Q: What does HSE give for orthorhombic ZrNbHg₆ (Amm2) (remark: doubtful: it includes the strain energy of another functional's geometry)?
A: The formation energy is 0.03 eV per atom.

Task: estimate the GGA-PBEsol result for Sr5Ag (P4/mmm).
Answer: atomic volume 43.3 Å^3/atom